| Crystal | Space group | Case | Functional | Remark | Result |
|---|---|---|---|---|---|
| interstitial H near the interface of h-BN on monolayer WSe2 | - | 3.3 Å into the h-BN from interface 2, bonded to 1 N at charge +1, bonded to 2 B at charge -1 | HSE06+D3(BJ) | one site in one model; includes a wider rearrangement of the stack; not converged with the cell's size; this method missed its lab check | transition level above valence band of monolayer WSe2 (+1/-1) 1.41 eV; transition level below conduction band of monolayer WSe2 (+1/-1) 0.34 eV; transition level above valence band of h-BN (+1/-1) 2.92 eV; transition level below conduction band of h-BN (+1/-1) 2.61 eV |
| the reaction Mo((CH3)3CN)(N(CH3)2)2* → Mo(N(CH3)2)2* + (CH3)3CN* on Si-terminated Mo5Si3(110) | - | - | optB88-vdW//rev-vdW-DF2 | this method puts whole depositions too far uphill | reaction energy (each species adsorbed separately) -0.84 eV |
| GeO₂ film on the Ge(001) substrate | - | Ge atom (bonded to 4 Ge at 2.45 to 2.78 Å; 4.4 Å from the defect's centre; 5.2 Å into the Ge from the interface) at interstitial H (charge -1; 7.8 Å into the Ge from the interface) in a stack | HSE06 ΔSCF | atoms' shifts narrowly missed their lab check; one small model of the interface | core-level Ge 2p binding-energy shift (relative to the mean line inside the Ge without the defect) -0.80 eV |
| C diffusion along the coincidence interface of Rh(111) with N-terminated wurtzite AlN(000-1) | - | matched at 4:3 surface cells, rotated by 30°, AlN strained by -0.1% and -0.1% | DFT-r2SCAN | this method missed its lab check; an idealized interface | segregation energy from its most stable site in bulk Rh (negative if bound) -0.43 eV |
| beta-Si3N4 | P63/m | P on Si's site next to a vacancy of N, on the N site with 3 Si neighbours at a mean 1.74 Å, net spin 1 μB at charge -1 and 0 μB at charge -2 | DFT-HSE06 | one charge is never the lowest (negative U) | mass-weighted displacement ΔQ between the charge states (-1/-2) 2.70 amu^½ Å; largest displacement of an atom between the charge states (-1/-2) 0.36 Å |
| SiC | F4̄3m | in tension along [210], other stresses relaxed | RPBE | - | true tensile stress (at 1% tensile strain) 3.85 GPa; true tensile stress (at 2.5% tensile strain) 9.52 GPa; true tensile stress (at 5% tensile strain) 18.5 GPa; true tensile stress (at 7.5% tensile strain) 26.7 GPa; true tensile stress (at 10% tensile strain) 34.0 GPa; true tensile stress (at 12.5% tensile strain) 40.2 GPa |
| surface reaction Al(CH₃)₂Cl(a) → Al(CH₃)Cl(a) + CH₃(a) on Al-terminated θ-CuAl₂(001) in the presence of preadsorbed Cl (8.2 atoms nm⁻²) | - | 1.46 nm² cell | optB88-vdW//rev-vdW-DF2 | the same calculation in rev-vdW-DF2 missed its lab check on clean surfaces' barriers; the surface itself rearranges; the layer rearranges into a higher form than its reference, and a lower one may exist; only an estimate, as no saddle converged; it binds differently on the clean surface | energy of the transition state less that on the clean surface, both relative to the gas 2.43 eV |
| wurtzite GaN | P6₃mc | Cr dopant on a Ga site, charge -1, spin 2, about C3v symmetry, nucleus: Ga with 4 N at 1.89 to 1.96 Å, 3.2 Å from the atom with the most spin, mean of 6 alike | DD-PBE0 on HSE06 geometries | - | quadrupole coupling eQVzz/h of ⁶⁹Ga -14.1 MHz; net spin on the atom (in its Voronoi cell) 0.017 electrons |
| reaction Rh(EtCp)(cod)* + O* → Rh(cyclo[CH2CH2CHCHCH2CHCHCH])(EtCp)* + OH* on Rh(100) | - | cod: 1,5-cyclooctadiene | RPBE//rev-vdW-DF2 | this method puts whole depositions too far uphill; an adsorbed state has a lower form, perhaps behind a barrier; a bond is so stretched that an adsorbate may be little more than its pieces | reaction energy (each species adsorbed separately) -0.91 eV |
| α-Al₂O₃ | R3̄c | Hf dopant on an Al site complexed with a native O interstitial, charge -1, C1 symmetry, atom: the defect's O, with 3 Al, 1 Hf and 3 O as neighbours | DFT-r2SCAN | - | on-site force constant (stiffest axis, with all other atoms held) 40.4 eV/Å²; on-site force constant (middle axis, with all other atoms held) 20.0 eV/Å²; on-site force constant (softest axis, with all other atoms held) 16.6 eV/Å² |
| the gas-phase ligand exchange MoH2Cl3 + SiH4 → MoH3Cl2 + SiH3Cl | - | - | ωB97X-D3(BJ) | - | reaction entropy at 298 K and 1 bar 2.6 J/(mol K); zero-point contribution to the reaction enthalpy 4.9 kJ/mol |
| TaI₅* dissociation to TaI₄* + I* on the (101̄2) face of Si-terminated TaSi₂ carrying 6.5 CH₃ per nm² | - | 1.53 nm² cell | optB88-vdW//rev-vdW-DF2 | the same calculation in rev-vdW-DF2 missed its lab check on clean surfaces' barriers; the surface itself rearranges; any barrier to entering the layer is left out | energy of the transition state relative to the gas-phase reactant -0.89 eV |
| ScN cluster model Sc(OH)F(H₂O)-NHSc(OH)₂(H₂O) in the intermediate state of its Sc–N bond-breaking reaction with H₃PO₄ in water | - | 3 further explicit waters, etchant at 1 mol/L, a path on which the metal first binds the new group; at this point: with the bond whole and a new group other than water on the metal | B3LYP-D4/C-PCM | - | Sc-N distance (bond to the leaving group) 2.173 Å |
| diamond cubic Si | Fd-3m | Pt on Si's site next to interstitial C, net spin 1 μB at charge +1 and 0 μB at charge 0, in a metastable form at charge 0 | DD-r²SCAN | the same atoms are lower as another defect; a lower electronic state was found; such barriers missed their lab check, and real ones can be far lower | Marcus capture barrier (electron capture at charge +1) 1.29 eV; classical capture barrier from the configuration-coordinate curves (hole capture at charge 0) 0.35 eV; Marcus capture barrier (hole capture at charge 0) 0.33 eV |
| bulk AlN (P63mc) in which antimony occupies 2.78% of the nitrogen positions (impurity density 1.3×10²¹ cm⁻³) | - | periodic array of neutral dopants, at the undoped r2SCAN lattice, no spin-orbit coupling | TASK on r²SCAN geometries | the same calculation in HSE06 missed its lab check; other states lie between the host-like edges | calculated change in the band gap on doping (between the host-like band edges) 0.052 eV |
| SiO2 on Si(001) (model 4) | - | O atom (bonded to 2 Si at 1.61 to 1.62 Å with an angle of 138°; 2.0 Å from the defect's centre; 3.5 Å into the amorphous SiO2 from the interface) at a Si dangling bond (backed by three O) with added F (charge 0; 2.6 Å into the amorphous SiO2 from the interface) in a stack | DFT-HSE06 | one small model of the interface | intrinsic-atomic-orbital (IAO) charge of O (ground state) -0.92 e |